r2SCAN+rVV10 predicts that a ferroelectric Pca2_1 ZrO2(001) film sandwiched between Ti-terminated TiN(111) electrodes under short-circuit conditions (8 cation planes thick, rock-salt TiN strained to fit the film, abrupt single-domain model, polarization counted from cubic fluorite, with 1/2 O removed for each outermost cation at its top interface, polarized away from the top interface) (remark: not checked against measurements) has an out-of-plane polarization in the film's middle as a share of the bulk's of 92 %.

r2SCAN+rVV10 predicts that wurtzite Al0.75Y0.25N(0001) sandwiched between short-circuited B-terminated ZrB2(0001) electrodes (ZrB2 of AlB2 structure type constrained to the film's in-plane cell, ordered alloy 8 cationic layers thick with minority cations along zigzag chains, one domain, sharp interfaces) (remark: not checked against measurements; the electrode is strained by up to 5.6%) has an out-of-plane polarization in the film's middle as a share of the bulk's of 104 %.